LiZn2GaS4 (I-42m); HSE06; theoretical minimum direct band gap: 3.67 eV; crystal density: 3.48 g/cc; energy relative to the most stable decomposition products: 1 meV atom⁻¹
RuGdCa₂O₆ (C2/m, monoclinic); HSE06; theoretical minimum direct band gap: 2.50 eV